{"formula": "Mg2Ga4Al", "sg": "I4/mmm, No. 139", "xc": "r2SCAN meta-GGA", "Ga 4s PDOS at EF (states/eV/Ga atom)": 0.042, "Ga 4p PDOS at EF (states/eV/Ga atom)": 0.26, "Al 3p PDOS at EF (states/eV/Al atom)": 0.26}
{"formula": "Mo6GaAl", "sg": "Pm-3", "xc": "r2SCAN meta-GGA", "Mo 4d PDOS at EF (states/eV/Mo atom)": 0.52, "Ga 4s PDOS at EF (states/eV/Ga atom)": 0.014, "Ga 4p PDOS at EF (states/eV/Ga atom)": 0.16, "Al 3p PDOS at EF (states/eV/Al atom)": 0.17}
{"formula": "NaPd3O4", "sg": "Pm-3n", "xc": "r2SCAN meta-GGA", "Pd 4d PDOS at EF (states/eV/Pd atom)": 0.57, "O 2p PDOS at EF (states/eV/O atom)": 0.14}
{"formula": "Sb(SO4)2", "sg": "P-3m1, No. 164", "xc": "r²SCAN+rVV10", "Sb 5s PDOS at EF (states/eV/Sb atom)": 0.79, "Sb 5p PDOS at EF (states/eV/Sb atom)": 0.001, "S 3p PDOS at EF (states/eV/S atom)": 0.025, "O 2p PDOS at EF (states/eV/O atom)": 0.096}
{"formula": "Sr2RhZn3Ge4", "sg": "P-4m2, No. 115", "xc": "r2SCAN meta-GGA", "Sr 4d PDOS at EF (states/eV/Sr atom)": 0.42, "Rh 4d PDOS at EF (states/eV/Rh atom)": 1.00, "Zn 3d PDOS at EF (states/eV/Zn atom)": 0.018, "Ge 4s PDOS at EF (states/eV/Ge atom)": 0.069, "Ge 4p PDOS at EF (states/eV/Ge atom)": 0.47}
{"formula": "Y2RuPtAl4", "sg": "Amm2, No. 38", "xc": "r2SCAN meta-GGA", "Y 4d PDOS at EF (states/eV/Y atom)": 0.71, "Ru 4d PDOS at EF (states/eV/Ru atom)": 0.62, "Pt 5d PDOS at EF (states/eV/Pt atom)": 0.17, "Al 3p PDOS at EF (states/eV/Al atom)": 0.40}
{"formula": "Ir2FeAl", "sg": "P4/mmm", "xc": "r2SCAN meta-GGA", "Ir 5d PDOS at EF (states/eV/Ir atom)": 0.18, "Fe 3d PDOS at EF (states/eV/Fe atom)": 0.55, "Al 3p PDOS at EF (states/eV/Al atom)": 0.064}
{"formula": "MgNiP", "sg": "Pnma, No. 62", "xc": "r2SCAN meta-GGA", "Ni 3d PDOS at EF (states/eV/Ni atom)": 0.65, "P 3p PDOS at EF (states/eV/P atom)": 0.48}
{"formula": "Nb4Fe4Si7", "sg": "I4/mmm", "xc": "r2SCAN meta-GGA", "Nb 4d PDOS at EF (states/eV/Nb atom)": 0.89, "Fe 3d PDOS at EF (states/eV/Fe atom)": 0.66, "Si 3p PDOS at EF (states/eV/Si atom)": 0.11}
{"formula": "Sc4Ni3Ru", "sg": "P4/mmm", "xc": "r2SCAN meta-GGA", "Sc 3d PDOS at EF (states/eV/Sc atom)": 0.45, "Ni 3d PDOS at EF (states/eV/Ni atom)": 0.52, "Ru 4d PDOS at EF (states/eV/Ru atom)": 0.28}
{"formula": "Sc5CoAg2", "sg": "Pbam, No. 55", "xc": "r2SCAN meta-GGA", "Sc 3d PDOS at EF (states/eV/Sc atom)": 0.89, "Co 3d PDOS at EF (states/eV/Co atom)": 0.35, "Ag 4d PDOS at EF (states/eV/Ag atom)": 0.074}
{"formula": "Ca2Pt2AsP", "sg": "Pmc21", "xc": "r2SCAN meta-GGA", "Ca 3d PDOS at EF (states/eV/Ca atom)": 0.063, "Pt 5d PDOS at EF (states/eV/Pt atom)": 0.057, "As 4s PDOS at EF (states/eV/As atom)": 0.007, "As 4p PDOS at EF (states/eV/As atom)": 0.038, "P 3p PDOS at EF (states/eV/P atom)": 0.083}
{"formula": "Zr2CBi", "sg": "P63/mmc, No. 194", "xc": "r2SCAN meta-GGA", "Zr 4d PDOS at EF (states/eV/Zr atom)": 0.57, "C 2p PDOS at EF (states/eV/C atom)": 0.066, "Bi 6s PDOS at EF (states/eV/Bi atom)": 0.017, "Bi 6p PDOS at EF (states/eV/Bi atom)": 0.52}
{"formula": "Hf2PtP2", "sg": "P63/mmc, No. 194", "xc": "r2SCAN meta-GGA", "Hf 5d PDOS at EF (states/eV/Hf atom)": 0.36, "Pt 5d PDOS at EF (states/eV/Pt atom)": 0.060, "P 3p PDOS at EF (states/eV/P atom)": 0.045}
{"formula": "Sc2TiNi9", "sg": "P4/mmm, No. 123", "xc": "r2SCAN meta-GGA", "Sc 3d PDOS at EF (states/eV/Sc atom)": 0.12, "Ti 3d PDOS at EF (states/eV/Ti atom)": 0.19, "Ni 3d PDOS at EF (states/eV/Ni atom)": 0.79}
{"formula": "VMoNi2", "sg": "P4/mmm, No. 123", "xc": "r2SCAN meta-GGA", "V 3d PDOS at EF (states/eV/V atom)": 0.71, "Mo 4d PDOS at EF (states/eV/Mo atom)": 0.71, "Ni 3d PDOS at EF (states/eV/Ni atom)": 0.61}
{"formula": "Ba2Pd2Ge", "sg": "Fdd2", "xc": "r2SCAN meta-GGA", "Ba 5d PDOS at EF (states/eV/Ba atom)": 0.11, "Pd 4d PDOS at EF (states/eV/Pd atom)": 0.022, "Ge 4s PDOS at EF (states/eV/Ge atom)": 0.007, "Ge 4p PDOS at EF (states/eV/Ge atom)": 0.048}
{"formula": "MnPd4Al3", "sg": "R-3m, No. 166", "xc": "r2SCAN meta-GGA", "Mn 3d PDOS at EF (states/eV/Mn atom)": 0.27, "Pd 4d PDOS at EF (states/eV/Pd atom)": 0.19, "Al 3p PDOS at EF (states/eV/Al atom)": 0.32}
{"formula": "ScMg2Sn2", "sg": "Cmcm", "xc": "r2SCAN meta-GGA", "Sc 3d PDOS at EF (states/eV/Sc atom)": 0.66, "Sn 5s PDOS at EF (states/eV/Sn atom)": 0.041, "Sn 5p PDOS at EF (states/eV/Sn atom)": 0.26}
{"formula": "Sr2Ru2CP2", "sg": "C2/m, No. 12", "xc": "r2SCAN meta-GGA", "Sr 4d PDOS at EF (states/eV/Sr atom)": 0.47, "Ru 4d PDOS at EF (states/eV/Ru atom)": 0.79, "C 2p PDOS at EF (states/eV/C atom)": 0.28, "P 3p PDOS at EF (states/eV/P atom)": 0.31}
{"formula": "Y3AuGa12", "sg": "P4/mmm, No. 123", "xc": "r2SCAN meta-GGA", "Y 4d PDOS at EF (states/eV/Y atom)": 0.43, "Au 5d PDOS at EF (states/eV/Au atom)": 0.10, "Ga 4s PDOS at EF (states/eV/Ga atom)": 0.078, "Ga 4p PDOS at EF (states/eV/Ga atom)": 0.23}
{"formula": "PtGa3", "sg": "Cmcm, No. 63", "xc": "r2SCAN meta-GGA", "Pt 5d PDOS at EF (states/eV/Pt atom)": 0.13, "Ga 4s PDOS at EF (states/eV/Ga atom)": 0.056, "Ga 4p PDOS at EF (states/eV/Ga atom)": 0.20}
{"formula": "Ba2AgIn", "sg": "P21/m, No. 11", "xc": "r2SCAN meta-GGA", "Ba 5d PDOS at EF (states/eV/Ba atom)": 0.29, "Ag 4d PDOS at EF (states/eV/Ag atom)": 0.010, "In 5s PDOS at EF (states/eV/In atom)": 0.016, "In 5p PDOS at EF (states/eV/In atom)": 0.23}
{"formula": "Sc2RuAu", "sg": "Fm-3m, No. 225", "xc": "r2SCAN meta-GGA", "Sc 3d PDOS at EF (states/eV/Sc atom)": 0.45, "Ru 4d PDOS at EF (states/eV/Ru atom)": 0.46, "Au 5d PDOS at EF (states/eV/Au atom)": 0.14}